First-principles data

LiVF3 (lithium vanadium fluoride) (space group R3c) by r²SCAN + SOC => anisotropy constant K 0.020 MJ/m³, E_MCA 0.0070 meV per magnetic atom
CaV2O4 (calcium vanadium oxide) (space group Fddd) by r²SCAN + SOC => anisotropy constant K 0.024 MJ/m³, E_MCA 0.0064 meV per magnetic atom
PuNi3-type Ni3Y by r²SCAN + SOC => anisotropy constant K -0.27 MJ/m³, E_MCA -0.035 meV per magnetic atom
Sr2CoRhIn4 intermetallic (space group Amm2) by r²SCAN + SOC => anisotropy constant K 0.064 MJ/m³, E_MCA 0.078 meV per magnetic atom
BaV2F6 (barium vanadium fluoride) (space group P-31m) by r²SCAN + SOC => anisotropy constant K 0.074 MJ/m³, E_MCA 0.034 meV per magnetic atom
SrFeO3 (space group C2221) by r²SCAN + SOC => anisotropy constant K 0.056 MJ/m³, E_MCA 0.021 meV per magnetic atom
Mn3Pt12In intermetallic (space group P4/mmm) by r²SCAN + SOC => anisotropy constant K 0.29 MJ/m³, E_MCA 0.15 meV per magnetic atom, magnetocrystalline anisotropy field μ₀H_A 1.1 T, magnetic hardness parameter 0.91, BH_max limit 89 kJ/m³
C20H20MnN2O8 (space group P-1) by r²SCAN + SOC => anisotropy constant K 0.0077 MJ/m³, E_MCA 0.022 meV per magnetic atom
Ag3Mn3TiS8 (silver manganese titanium sulfide) (space group R-3m) by r²SCAN + SOC => anisotropy constant K -0.059 MJ/m³, E_MCA -0.034 meV per magnetic atom
MnNbVO6 (manganese niobium vanadium oxide) (space group Cm) by r²SCAN + SOC => anisotropy constant K 0.0094 MJ/m³, E_MCA 0.0063 meV per magnetic atom
WCrP2 (space group Pmc21) by r²SCAN + SOC => anisotropy constant K 1.62 MJ/m³, E_MCA 0.55 meV per magnetic atom
Mn2Pd6Cu intermetallic (space group P42/mnm) by r²SCAN + SOC => anisotropy constant K 0.18 MJ/m³, E_MCA 0.075 meV per magnetic atom
NiRuIr4 intermetallic (space group Pmmm) by r²SCAN + SOC => anisotropy constant K 0.40 MJ/m³, E_MCA 0.20 meV per magnetic atom
FeNi4Pt4 intermetallic (space group I4/mmm) by r²SCAN + SOC => anisotropy constant K -0.87 MJ/m³, E_MCA -0.13 meV per magnetic atom
MnO5Se2 (space group Pbcn) by r²SCAN + SOC => anisotropy constant K 0.0053 MJ/m³, E_MCA 0.0038 meV per magnetic atom
Ni9In2Sb (nickel indium antimonide) (space group P4/mmm) by r²SCAN + SOC => anisotropy constant K 0.13 MJ/m³, E_MCA 0.015 meV per magnetic atom
NiSe4Te (space group C2/m) by r²SCAN + SOC => anisotropy constant K 0.39 MJ/m³, E_MCA 0.33 meV per magnetic atom
CaCrFeC2 (space group I-4m2) by r²SCAN + SOC => anisotropy constant K 0.49 MJ/m³, E_MCA 0.096 meV per magnetic atom
Fe9Ge (iron germanide) (space group C2/m) by r²SCAN + SOC => anisotropy constant K 0.17 MJ/m³, E_MCA 0.014 meV per magnetic atom, magnetocrystalline anisotropy field μ₀H_A 0.19 T, BH_max limit 309 kJ/m³
MnFe4Ni15 (space group P4/mmm) by r²SCAN + SOC => anisotropy constant K -0.023 MJ/m³, E_MCA -0.0016 meV per magnetic atom
Na2MnF4 (sodium manganese fluoride) (space group Pbam) by r²SCAN + SOC => anisotropy constant K 0.18 MJ/m³, E_MCA 0.099 meV per magnetic atom
Ba4Sb2N (space group I4/mmm) by r²SCAN + SOC => anisotropy constant K 0.034 MJ/m³, E_MCA 0.053 meV per magnetic atom
Co2Ga2IrMn2Pt (space group P-4m2) by r²SCAN + SOC => anisotropy constant K -1.04 MJ/m³, E_MCA -0.17 meV per magnetic atom
TaCoP (tantalum cobalt phosphide) (space group Pnma) by r²SCAN + SOC => anisotropy constant K 0.80 MJ/m³, E_MCA 0.19 meV per magnetic atom, magnetocrystalline anisotropy field μ₀H_A 8.7 T, magnetic hardness parameter 4.32, BH_max limit 11 kJ/m³